| compound | space group | system | functional | remark | result |
|---|---|---|---|---|---|
| zinc-blende cadmium telluride | F$\bar{4}$3m, #216 | P$_{\mathrm{Te}}$–In$_{\mathrm{Cd}}$ center | HSE06 | - | E$_b$ (E$_F$ at midgap, > 0 is attractive) 0.58 eV; E$_b$ (E$_F$ at the CBM, > 0 is attractive) 0.58 eV; E$_b$ (neutral pair from neutral constituents, > 0 is attractive) 2.09 eV |
| alpha-quartz silicon dioxide | - | F$_{\mathrm{i}}$–S$_{\mathrm{O}}$ center | HSE06 | F_i can rearrange into a lower defect | E$_b$ (S$_{\mathrm{O}}$ (q = +1) + F$_{\mathrm{i}}$ (q = 0) → (S$_{\mathrm{O}}$-F$_{\mathrm{i}}$) (q = +1), > 0 is attractive) 2.86 eV; E$_b$ (S$_{\mathrm{O}}$ (q = 0) + F$_{\mathrm{i}}$ (q = 0) → (S$_{\mathrm{O}}$-F$_{\mathrm{i}}$) (q = 0), > 0 is attractive) 2.11 eV; E$_b$ (S$_{\mathrm{O}}$ (q = 0) + F$_{\mathrm{i}}$ (q = -1) → (S$_{\mathrm{O}}$-F$_{\mathrm{i}}$) (q = -1), > 0 is attractive) 0.45 eV |
| HZO | Pc, #7 | Sc$_{\mathrm{Hf}}$–Al$_{\mathrm{Hf}}$ center, ordered mixed crystal | HSE06 | the host may rearrange around Al_Hf–Sc_Hf(+1); the host may rearrange around Al_Hf(+1) | E$_b$ (Al$_{\mathrm{Hf}}$ (q = +1) + Sc$_{\mathrm{Hf}}$ (q = 0) → (Al$_{\mathrm{Hf}}$-Sc$_{\mathrm{Hf}}$) (q = +1), > 0 is attractive) 1.47 eV |
| sinoite (disilicon dinitride oxide) | - | N$_{\mathrm{O}}$–C$_{\mathrm{N}}$ center | PBE0 | - | E$_b$ (C$_{\mathrm{N}}$ (q = +1) + N$_{\mathrm{O}}$ (q = +1) → (C$_{\mathrm{N}}$-N$_{\mathrm{O}}$) (q = +2), > 0 is attractive) 0.88 eV; E$_b$ (C$_{\mathrm{N}}$ (q = 0) + N$_{\mathrm{O}}$ (q = +1) → (C$_{\mathrm{N}}$-N$_{\mathrm{O}}$) (q = +1), > 0 is attractive) 0.78 eV; E$_b$ (C$_{\mathrm{N}}$ (q = 0) + N$_{\mathrm{O}}$ (q = 0) → (C$_{\mathrm{N}}$-N$_{\mathrm{O}}$) (q = 0), > 0 is attractive) 0.22 eV; E$_b$ (C$_{\mathrm{N}}$ (q = 0) + N$_{\mathrm{O}}$ (q = -1) → (C$_{\mathrm{N}}$-N$_{\mathrm{O}}$) (q = -1), > 0 is attractive) 0.09 eV; E$_b$ (C$_{\mathrm{N}}$ (q = -1) + N$_{\mathrm{O}}$ (q = -1) → (C$_{\mathrm{N}}$-N$_{\mathrm{O}}$) (q = -2), > 0 is attractive) -0.66 eV |
| h-boron nitride | P6$_3$/mmc, #194 | C$_{\mathrm{B}}$–Al$_{\mathrm{B}}$ center | HSE06 | - | E$_b$ (Al$_{\mathrm{B}}$ (q = 0) + C$_{\mathrm{B}}$ (q = +1) → (Al$_{\mathrm{B}}$-C$_{\mathrm{B}}$) (q = +1), > 0 is attractive) 0.43 eV; E$_b$ (Al$_{\mathrm{B}}$ (q = 0) + C$_{\mathrm{B}}$ (q = 0) → (Al$_{\mathrm{B}}$-C$_{\mathrm{B}}$) (q = 0), > 0 is attractive) 0.17 eV; E$_b$ (Al$_{\mathrm{B}}$ (q = -1) + C$_{\mathrm{B}}$ (q = 0) → (Al$_{\mathrm{B}}$-C$_{\mathrm{B}}$) (q = -1), > 0 is attractive) 0.60 eV |
| 3C-SiC | F-43m | B on C's site next to interstitial H | HSE06 | - | E$_b$ (E$_F$ at the VBM, > 0 is attractive) 0.86 eV; E$_b$ (E$_F$ at midgap, > 0 is attractive) 1.68 eV; E$_b$ (E$_F$ at the CBM, > 0 is attractive) 0.71 eV; E$_b$ (neutral pair from neutral constituents, > 0 is attractive) 3.24 eV |
| cubic yttria | - | Si$_{\mathrm{Y}}$–F$_{\mathrm{O}}$ center | HSE06 | - | E$_b$ (F$_{\mathrm{O}}$ (q = +1) + Si$_{\mathrm{Y}}$ (q = +2) → (F$_{\mathrm{O}}$-Si$_{\mathrm{Y}}$) (q = +3), > 0 is attractive) 0.12 eV; E$_b$ (F$_{\mathrm{O}}$ (q = +1) + Si$_{\mathrm{Y}}$ (q = +1) → (F$_{\mathrm{O}}$-Si$_{\mathrm{Y}}$) (q = +2), > 0 is attractive) 0.34 eV; E$_b$ (F$_{\mathrm{O}}$ (q = +1) + Si$_{\mathrm{Y}}$ (q = -1) → (F$_{\mathrm{O}}$-Si$_{\mathrm{Y}}$) (q = 0), > 0 is attractive) 1.09 eV; E$_b$ (F$_{\mathrm{O}}$ (q = 0) + Si$_{\mathrm{Y}}$ (q = -1) → (F$_{\mathrm{O}}$-Si$_{\mathrm{Y}}$) (q = -1), > 0 is attractive) 1.14 eV; E$_b$ (F$_{\mathrm{O}}$ (q = -1) + Si$_{\mathrm{Y}}$ (q = -1) → (F$_{\mathrm{O}}$-Si$_{\mathrm{Y}}$) (q = -2), > 0 is attractive) 0.90 eV |
| monoclinic HfO2 | P21/c | Al on Hf's site next to Lu on Hf's site | HSE06 | the host may rearrange around Al_Hf–Lu_Hf(+1); a lower state of Al_Hf–Lu_Hf(+1) may be missing; the host may rearrange around Al_Hf(+1) | E$_b$ (Fermi level at the host's own trapped hole's level, > 0 is attractive) 1.58 eV |
| InGaZnO4 | P2/m | Al on Ga's site next to Si on Ga's site, an ordered alloy | PBE0 | - | E$_b$ (Al$_{\mathrm{Ga}}$ (q = 0) + Si$_{\mathrm{Ga}}$ (q = +1) → (Al$_{\mathrm{Ga}}$-Si$_{\mathrm{Ga}}$) (q = +1), > 0 is attractive) 0.04 eV |
| theta-aluminum oxide | C2/m, #12 | H$_{\mathrm{i}}$–Vac$_{\mathrm{Al}}$ center | PBE0 | v_Al(-3) may not be converged | E$_b$ (Vac$_{\mathrm{Al}}$ (q = -3) + H$_{\mathrm{i}}$ (q = +1) → (Vac$_{\mathrm{Al}}$-H$_{\mathrm{i}}$) (q = -2), > 0 is attractive) 3.14 eV |
| 2H-molybdenum disulphide | P6$_3$/mmc, #194 | Se$_{\mathrm{S}}$–F$_{\mathrm{S}}$ center | HSE06 | F_S–Se_S(-1) has its parts in two layers | E$_b$ (E$_F$ at the CBM, > 0 is attractive) 0.04 eV |
| monoclinic gallium(III) oxide | - | Ti$_{\mathrm{Ga}}$–Ge$_{\mathrm{Ga}}$ center | HSE06 | - | E$_b$ (Ge$_{\mathrm{Ga}}$ (q = +1) + Ti$_{\mathrm{Ga}}$ (q = +1) → (Ge$_{\mathrm{Ga}}$-Ti$_{\mathrm{Ga}}$) (q = +2), > 0 is attractive) -0.30 eV; E$_b$ (Ge$_{\mathrm{Ga}}$ (q = +1) + Ti$_{\mathrm{Ga}}$ (q = 0) → (Ge$_{\mathrm{Ga}}$-Ti$_{\mathrm{Ga}}$) (q = +1), > 0 is attractive) 0.04 eV |
| rutile SnO2 | P42/mnm | Al on Sn's site next to In on Sn's site | HSE06 | the host may rearrange around Al_Sn–In_Sn(+1) | E$_b$ (Al$_{\mathrm{Sn}}$ (q = +1) + In$_{\mathrm{Sn}}$ (q = 0) → (Al$_{\mathrm{Sn}}$-In$_{\mathrm{Sn}}$) (q = +1), > 0 is attractive) 1.09 eV |
| rhombohedral perovskite LAO | - | Vac$_{\mathrm{Al}}$–F$_{\mathrm{O}}$ center | HSE06 | the host may rearrange around F_O–v_Al(+1) | E$_b$ (F$_{\mathrm{O}}$ (q = +1) + Vac$_{\mathrm{Al}}$ (q = 0) → (F$_{\mathrm{O}}$-Vac$_{\mathrm{Al}}$) (q = +1), > 0 is attractive) 0.99 eV |
| zincite (zinc(II) oxide) | - | Vac$_{\mathrm{Zn}}$–N$_{\mathrm{O}}$ center | HSE06 | N_O–v_Zn(+3) can rearrange into a lower defect; N_O–v_Zn can rearrange into a lower defect; the host may rearrange around N_O(+3) | E$_b$ (N$_{\mathrm{O}}$ (q = +3) + Vac$_{\mathrm{Zn}}$ (q = 0) → (N$_{\mathrm{O}}$-Vac$_{\mathrm{Zn}}$) (q = +3), > 0 is attractive) 5.27 eV |
| diamond-cubic germanium | Fd$\bar{3}$m, #227 | H$_{\mathrm{i}}$–In$_{\mathrm{Ge}}$ center | HSE06 | - | E$_b$ (E$_F$ at the VBM, > 0 is attractive) 0.66 eV; E$_b$ (E$_F$ at midgap, > 0 is attractive) 0.66 eV; E$_b$ (E$_F$ at the CBM, > 0 is attractive) 0.06 eV; E$_b$ (neutral pair from neutral constituents, > 0 is attractive) 1.33 eV |